Computed values

CmVO4 (I41/amd)
functional: DFT-r2SCAN
electron mass m* in the basal (ab) plane: 1.4 m0
effective mass of electrons along the crystallographic c axis: 1.1 m0

Al1 Nb1 Ta6 (No. 65)
functional: DFT-r2SCAN
absolute value of eQV_zz/h at the aluminum nucleus: 2.45 MHz
highest-frequency Al NQR line: 0.693 MHz

TlMnICl2 (P21/m)
functional: DFT-HSE06
calculated smallest direct gap: 4.23 eV
calculated electronic band gap E<sub>g</sub> with SOC included: 3.75 eV

C<sub>24</sub>H<sub>31</sub>BN<sub>9</sub>Tl (No. 160)
functional: r2SCAN+rVV10
mean Bader atomic volume of thallium: 32.6 Å³
mean Bader atomic volume of boron: 1.8 Å³
mean Bader atomic volume of carbon: 8.9 Å³
mean Bader atomic volume of nitrogen: 17.0 Å³
mean Bader atomic volume of hydrogen: 7.1 Å³

Ge4 Rh5 Sr2 (No. 69)
functional: DFT-r2SCAN
optical absorption per unit volume of a small spherical particle in water between 400 and 700 nm: 21 μm²/μm³
optical absorption per unit volume of a small spherical particle in water between 700 and 1350 nm: 5.5 μm²/μm³

Au1 Cu2 Mg1 Sc4 (No. 166)
functional: DFT-r2SCAN
absolute value of eQV_zz/h at the copper nucleus: 8.09 MHz
highest-frequency Cu NQR line: 4.04 MHz

Cm(NO<sub>3</sub>)(SO<sub>4</sub>)·3H<sub>2</sub>O (No. 11)
functional: r2SCAN+rVV10
shortest H–O bond length: 0.97 Å
shortest N–O bond length: 1.23 Å
shortest S–O bond length: 1.47 Å
Cm–O nearest-neighbor distance: 2.40 Å

InGa2PaBr8 (P2/m)
functional: r2SCAN+rVV10 shifted to the HSE06 gap
n(589 nm) nearly ⊥ bc: 2.35
refractive index at 589 nm at 9° to the c axis: 2.91
refractive index along the b axis at 589 nm: 3.01